formula, symmetry, case, method, remark, result
low-density a-SiO2, -, "one Ar atom, lowest-energy site in one cell, centered 3.39 Å from the nearest atom of the pristine glass, shortest contact Ar–O 3.40 Å", rev-vdW-DF2 on r2SCAN+rVV10 geometries, not checked against measurements; the glass is a bond-switching model, "solution energy (from the free gas, negative if bound) -0.21 eV"
TaTiN2, I4_1/amd, "Ni_i defect, atomically ordered alloy", PBEsol on r2SCAN geometries, not checked against measurements, solution energy (against bulk Ni) 5.93 eV
TiSi, Pnma, "B trapped at a vacancy of Si, B next to 2 Si and 7 Ti, including the vacancy's formation, B taken from B2H6 with release of H2, removed Si referred to the pure element", PBEsol on rescaled r2SCAN geometries, not checked against measurements, solution energy (without zero-point energy) 0.71 eV; solution energy (with zero-point energy from r2SCAN) 0.35 eV
silicon-rich amorphous SiN:H network in which H makes up 13% of the atoms (Si52N56H16 cell), -, "one H2O molecule, most stable site in a single supercell, center 2.13 Å from the nearest unperturbed host atom, shortest guest–host distance d(H–H) = 1.71 Å", PBE0-D3(BJ) on r2SCAN+rVV10 geometries, "not checked against measurements; the glass is a bond-switching model; for the intact gas, which may also react with the glass", "solution energy (from the free gas, negative if bound) -0.70 eV"
Ti2N, P4_2/mnm, Mn_N defect, RPBE on r2SCAN geometries, not checked against measurements, solution energy (against bulk Mn and N2) 5.89 eV
Mo, Im-3m, "interstitial C, most stable site, C next to 6 Mo, C taken from CH4 with release of H2", r2SCAN+rVV10 on rescaled r2SCAN geometries, the same calculation in r2SCAN missed its lab check on heats of solution, solution energy (without zero-point energy) 2.68 eV; solution energy (with zero-point energy from r2SCAN) 2.13 eV
low-k organosilicate glass (SiCOH) with a 1:1 CH3:Si ratio (Si22C22O33H66 supercell), -, "one H2 molecule, most stable site in a single supercell, center 2.7 Å from the nearest unperturbed host atom, shortest guest–host distance d(H–H) = 2.46 Å", r2SCAN+rVV10, not checked against measurements; the glass is a bond-switching model, "solution energy (from the free gas, negative if bound) -0.11 eV; zero-point correction to the solution energy 0.05 eV"
RuAl, Pm-3m, "Ta on Al's site, rich limits set by the pure elements or spontaneous vacancies, ignoring other compounds", PBEsol on r2SCAN geometries, not checked against measurements, "solution energy (Ru-rich, Ta from bulk Ta) -1.70 eV; solution energy (Al-rich, Ta from bulk Ta) -0.44 eV"
Ta4N5, I4/m, "Al_N defect, energetically preferred inequivalent site, rich-limit μ set by the bulk elements or by vacancies forming spontaneously, secondary compounds excluded", RPBE on r2SCAN geometries, not checked against measurements, "solution energy (Ta-rich, Al from bulk Al) 1.00 eV; solution energy (N-rich, Al from bulk Al) 2.41 eV"
BPSG oxide with atomic ratios B/Si = 3/14 and P/Si = 2/14 (simulation cell Si28B6P4O75), -, "one Ne atom, lowest-energy site in one cell, centered 3.05 Å from the nearest atom of the pristine glass, shortest contact Ne–O 3.05 Å", rev-vdW-DF2 on r2SCAN+rVV10 geometries, not checked against measurements; the glass is a bond-switching model, "solution energy (from the free gas, negative if bound) -0.12 eV"
interstitially incorporated Al in H-containing amorphous SiOCN (11% H), -, "q = +3, EF = Eg/2 above the VBM, average of the lowest-energy sites of all cells", r2SCAN, not checked against measurements; the glass is a bond-switching model; the glass settled further in some cells, solution energy (against bulk Al) 4.49 eV; solution energy (against a free Al atom) 0.90 eV
TiAl, P4/mmm, "B trapped at a vacancy of Ti, B next to 4 Ti and 8 Al, including the vacancy's formation, B taken from α-rhombohedral B, removed Ti referred to the pure element", r2SCAN+rVV10 on rescaled r2SCAN geometries, "not checked against measurements; run without spin, though r2SCAN would give the crystal moments", solution energy (without zero-point energy) 1.90 eV